First-principles data

compound  symmetry  case  method  remark  result
amorphous Al2O3 with 7.2×10¹⁴ OH/cm²  -  reaction MoOF4 → MoOF3* + F* (with one of the surface's OH pulled off it and onto the Mo), slab cell with a surface area of 1.11 nm²  r²SCAN+rVV10  one patch of a glass that a learned potential made; the slab has a lower form  length of the new Mo-O bond in the product 1.86 Å; length of the new F-Al bond in the product 1.67 Å
Os–Br bond scission on electron attachment to gas-phase OsBr giving Os⁻ and neutral Br  -  -  PBE0-D3(BJ)//ωB97X-D3(BJ)  not checked against measurements; includes a large, rough spin-orbit shift  thermochemical threshold energy at 0 K 2.16 eV
the reaction CH3N(CH)CH2CH2N(CH2)CH3* → CH3N(C)CH2CH2N(CH2)CH3* + H* on Al/Co-terminated CoAl(110)  -  -  rev-vdW-DF2  this method missed its lab check  activation barrier from the adsorbed reactant 0.26 eV
amorphous SiO2 with 4.1 OH per nm²  -  reaction O-[C4H12NSi]* + RuCp2 → O-Ru(C5H5)* + [C4H12NSi]C5H5 (RuCp2 = bis(cyclopentadienyl)ruthenium) at a full inhibitor layer of bis(dimethylamino)dimethylsilane (bound by SiMe2(NMe2)2 + H* → SiC4H12N* + C2H7N; 2.1 per nm²), less one molecule per cell,, 1.45 nm² cell  rev-vdW-DF2//r²SCAN+rVV10  not checked against measurements; a higher saddle may lie on the way; from a constrained structure, not a true saddle; one patch of a glass that a learned potential made; the reference layer relaxed to a lower form; the slab has a lower form  transition-state energy (relative to the separated reactants) 3.00 eV; activation barrier (from the adsorbed state) 3.62 eV
ReO3Me adsorbed on bare Cu(111)  -  coverage 1.14 per nm², intact  vdW-DF2  the same calculation in r2SCAN+rVV10 missed its lab check  adsorption energy (negative if bound) -0.17 eV
pristine W(110)  -  Co atom (in C6H5CoO; bonded to 6 C, and to 3 W of the surface) of reacted CoCp(CO)2 (split into C6H5CoO (on W) and CO (on W)), 0.88 nm⁻² coverage  r²SCAN ΔSCF on r²SCAN+rVV10 geometries  its lab check passed, but had no case like this; its calibration, in a metal, may not carry over; other products may be lower; less sure for a transition metal in a compound  core-level Co 2p3/2 binding energy (from the Fermi level, calibrated to one measured line) 778.86 eV
pristine Ru(0001)  -  surface Ru atom (bonded to H and 9 Ru, and to C of the adsorbate; 0.1 Å above the adsorbate-free surface's top heavy atom; one of 4 alike) beside reacted HfCp2Me2 (split into C11H13Hf (on Ru) and CH3 (on Ru)), 0.99 nm⁻² coverage  RPBE ΔSCF on r²SCAN+rVV10 geometries  its lab check passed, but had no case like this; other products may be lower  core-level Ru 3d5/2 binding energy (from the Fermi level, calibrated to one measured line) 279.73 eV; core-level Ru 3d5/2 binding-energy shift (relative to the substrate's own line) -0.27 eV
gaseous Co(CO)2(NO)(NCMe)⁻  -  doublet, anion of: (acetonitrile)dicarbonyl(nitrosyl)cobalt  ωB97X-D3(BJ)  the ion is at best metastable  Hirshfeld charge on the Co atom -0.10 e; Hirshfeld charge on each carbonyl ligand -0.27 e; Hirshfeld charge on the nitrosyl ligand -0.43 e; Hirshfeld charge on the acetonitrile ligand 0.07 e; Hirshfeld spin population on the Co atom -0.84; Hirshfeld spin population on each carbonyl ligand 0.17
amorphous phase of In-Ga-Zn-O with 1:3:2 cation stoichiometry  -  Ga atom (bonded to 4 O; 2.91 Å from the defect) at interstitial H (charge +1; as a hydroxyl; nearest metals Ga at 2.5 Å, In at 2.6 Å, Zn at 2.7 Å, Ga at 2.9 Å and Ga at 3.3 Å)  r2SCAN  not checked against measurements; a learned potential made the glass; without the cell's charged background, about 0.2 eV higher per unit of positive charge; with the core hole its sign may differ  initial-state Ga 1s binding-energy shift (relative to its element's mean in the defect-free film) -0.18 eV; initial-state Ga 1s binding-energy shift (relative to the same atom without the defect) 0.12 eV
O-vacancy defect in low-density a-InGaZnO4 (5.53 g cm⁻³)  -  averaged across sites, EF at the CBM, relative to half the O2 energy  HSE06  a learned potential made the glass; not checked against measurements  formation energy (charge +2) 3.55 eV
c-silicon  -  Tc(i), charge -1, spin 1, about Td symmetry, nucleus: Tc with 10 Si at 2.44 to 2.72 Å, part of the defect and with the most spin  DD-PBE0 on HSE06 geometries  not checked against measurements; sensitive to the k-mesh  quadrupole coupling eQVzz/h of ⁹⁹Tc 0.00 MHz
slab model of the monoclinic ZrO2 (110) surface (P21/c, free-standing, 8 cation layers)  -  1-by-2 cell, both faces clean  PBEsol on r²SCAN+rVV10 geometries  not checked against measurements  surface energy (mean of both faces) 1.37 J/m²; energy relative to the bulk monoclinic (P21/c) phase 412.1 meV per cation; magnitude of the difference between its faces' vacuum levels 0.00 eV
Sn single atom on suspended monolayer h-BN containing a four-atom vacancy cluster (B + 3 nearest neighbours)  -  -  r²SCAN+rVV10  this method missed its lab check  binding energy (at its deepest site, against the free atom, positive if bound) 1.40 eV; energy relative to the free atom (at the transition state for passing through) 0.27 eV; energy relative to bulk Sn (at its deepest site) 1.99 eV; energy relative to bulk Sn (at the transition state for passing through) 3.66 eV; energy relative to an adatom on the pristine sheet (at its deepest site) -0.85 eV; energy relative to an adatom on the pristine sheet (at the transition state for passing through) 0.82 eV
ScCl2(ads) → ScCl(ads) + Cl(ads) on Al3Sc(111) with mixed Al/Sc termination  -  -  rev-vdW-DF2  this method missed its lab check  activation barrier from the adsorbed reactant 0.86 eV
amorphous Si3N4, surface groups: 4.3 NH2/nm² + 4.3 NH/nm²  -  reaction Mo(CO)6 → MoC6O6(NH2)* (in which the surface's Si-N bond parts, with what it took from the surface in brackets) at a full inhibitor layer of acetic acid (bound by AcOH + NH2* → C2H3O2* + NH3; 4.3 per nm²), less one molecule per cell,, surface cell area 1.16 nm², p = 10 Pa  transition-state theory on optB88-vdW//r²SCAN+rVV10  not checked against measurements; its edge-sharing tetrahedra may be unusually reactive; one patch of a glass that a learned potential made; the slab has a lower form; with estimated vibrations  log10 of the rate constant of the reaction from the adsorbed state in s⁻¹ (250 °C) -3.6
Si/Ti-terminated C54-TiSi2(131) with one Si atom 4.6 Å below the surface replaced by B  -  a < b < c setting  rev-vdW-DF2  this method missed its lab check on pure metals  substitution energy (B taken from gaseous BH3 minus 3/2 H2, Si returned to solid Si) 0.59 eV
solid Al(C5H6ClO2)3 (C5H6ClO2 has SMILES CC(=O)C(Cl)=C(C)[O-])  -  molecular solid, space group: C2/c, formula units per primitive cell: 2  rev-vdW-DF2  this method missed its lab check on differences between like compounds; this functional's sublimation energies depend on the pseudopotentials  static sublimation energy (no vibrations) 150.8 kJ/mol; sublimation enthalpy at 298 K (estimated as the static energy minus 2RT) 145.8 kJ/mol; energy to separate the crystal into unrelaxed molecules 155.0 kJ/mol; energy change of a free molecule on relaxing from its shape in the crystal -4.2 kJ/mol
loss of H⁺ from C2H4O3 to give C2H3O3⁻ in water  -  ligand, in any protonation state: glycolate  ωB97M-V/SMD//B3LYP-D4 with 12 explicit outer waters  the method's mean absolute error on like measurements is 1.1 log units  pKa at 25 °C 3.2; standard Gibbs energy of reaction at 25 °C 18.2 kJ/mol
gaseous aniline  -  C atom (bonded to H and 2 C; C-C 1.39 to 1.40 Å; one of 2 alike), molecule in isolation  r²SCAN on r²SCAN+rVV10 geometries  -  Bader charge of C (ground state) 0.14 e; Bader charge of C (with the core hole, counting its charge) -1.23 e
gas-phase dissociative ionization e⁻ + MoCl4(NMe2) → MoCl4⁺ + NMe2 + 2 e⁻  -  -  PBE0-D3(BJ)//ωB97X-D3(BJ)  not checked against measurements  thermochemical threshold energy at 0 K 10.52 eV
the reaction Mo(CH2CHCHCH2)(CH2CHCHCH)* → Mo(CH2CHCHCH2)* + CH2CHCHCH* on Mo(110)  -  -  r²SCAN+rVV10//rev-vdW-DF2  this method puts whole depositions too far uphill  reaction energy (each species adsorbed separately) -0.17 eV
a shorted capacitor of tetragonal (P4mm) KNbO3 (001) between Ni-ended NiAl(001) electrodes  -  17 cation planes thick, ending in NbO2, CsCl-type NiAl strained to fit the film, abrupt single-domain model, planes counted from the interface that the polarization points away from  r²SCAN+rVV10  not checked against measurements  mean cation Bader charge in cation plane 1 2.57 e; mean cation Bader charge in cation plane 2 0.83 e; mean cation Bader charge in cation plane 3 2.85 e; mean cation Bader charge in cation plane 4 0.83 e; mean cation Bader charge in cation plane 5 2.86 e; mean cation Bader charge in cation plane 6 0.83 e
BiRe2O6  C2/c  r²SCAN geometry, b < c < a setting  r2SCAN  -  mean Fermi velocity 3.54 ×10⁵ m/s
AlN in the flat-layer P6_3/mmc-type hexagonal structure (planarity imposed), 16.7% of cation sites occupied by Lu  -  Al40Lu8N48 SQS supercell, one configuration, coherent with wurtzite (0001) at 0% biaxial strain  r2SCAN  not checked against measurements  energy relative to the wurtzite film 386.7 meV per formula unit
gaseous SOF  -  name: fluorooxosulfur  PBE0-D3(BJ)//ωB97X-D3(BJ)  this method's mean absolute error is over its lab check's limit  adiabatic electron affinity 1.21 eV
CH2CCHC(CH2)OH on the Sc/Si-terminated ScSi(010) surface (c < a < b setting)  -  -  optB88-vdW//rev-vdW-DF2  the same calculation in rev-vdW-DF2 missed its lab check on binding energies  harmonic free energy of adsorption at 10 Pa (200 °C) -1.71 eV; harmonic free energy of adsorption at 10 Pa (300 °C) -1.42 eV; harmonic free energy of adsorption at 10 Pa (400 °C) -1.13 eV
interstitial O near the interface of SiO2 on Si3N4  -  2.4 Å into the amorphous Si3N4 from interface 1, bonded to 2 Si at charge 0, bonded to 2 Si at charge -2  HSE06  one site in one model; a metastable level; this method missed its lab check  transition level above valence band of amorphous SiO2 (-1/-2) 3.90 eV; transition level below conduction band of amorphous SiO2 (-1/-2) 3.58 eV
CH2CO_ads on nickel (111)  -  -  rev-vdW-DF2  this method missed its lab check on binding energies  harmonic free energy of adsorption at 10 Pa (200 °C) -0.10 eV; harmonic free energy of adsorption at 10 Pa (300 °C) 0.16 eV; harmonic free energy of adsorption at 10 Pa (400 °C) 0.43 eV
vtms adsorbed on Al-terminated θ-CuAl2(001)  -  vtms: vinyltrimethylsilane, SiC5H12  rev-vdW-DF2  this method missed its lab check on binding energies  harmonic free energy of adsorption at 10 Pa (200 °C) -0.10 eV; harmonic free energy of adsorption at 10 Pa (300 °C) 0.18 eV; harmonic free energy of adsorption at 10 Pa (400 °C) 0.47 eV
gas-phase C2H5I fragmentation yielding CH2I and CH3  -  parent molecule: iodoethane  r²SCAN-D4//ωB97X-D3(BJ)  not checked against measurements  bond dissociation energy at 0 K 3.44 eV
fragmentation of PdBr into palladium and bromine atoms in the vapor phase  -  -  CCSD(T)//ωB97X-D3(BJ)  not checked against measurements; includes a large, rough spin-orbit shift  bond dissociation energy at 0 K 2.41 eV
Ge (Fd-3m) substitutionally doped with 1.4×10²¹ cm⁻³ P (3.12 at.%)  -  periodically repeated neutral dopants, lattice constants fixed at the undoped r2SCAN values, no SOC, L-point conduction band edge  TASK on r²SCAN geometries  not checked against measurements; the Fermi level is uncertain; the sampled k-points may miss some valleys  Fermi level above the conduction band edge 0.549 eV